r2SCAN+rVV10 gives the band of the rock of CH3 bonded to N (mixed with the antisymmetric N-C stretch of CH3 bonded to N; the 2nd highest in wavenumber of 4 such; 2 modes per cell) at the reacting site before the step O-H* + O-SiMe2(NMe2)* → (O)2SiMe2* + HNMe2 (earlier: SiMe2(NMe2)2 binds at O-H and loses NMe2 as HNMe2) on amorphous SiO₂ with 4.1 OH/nm² (1.5 nm² cell) (remark: such values missed their lab check in r2SCAN+rVV10; one small patch, and a learned potential made the glass) a lower end of the band's harmonic frequency range of 1167 1/cm, a ν̃_harm of the band's highest-wavenumber component of 1178 1/cm, an ω_harm for an E-field along the surface normal of 1168 1/cm and an ω_harm (E ∥ surface) of 1175 1/cm.